| crystal | space group | case | method | mean transverse strain ε_trans [%] |
|---|---|---|---|---|
| Zr2OsCu | P4/mmm | +1.6% uniaxial strain along [110] | GGA-PBE | -0.549 |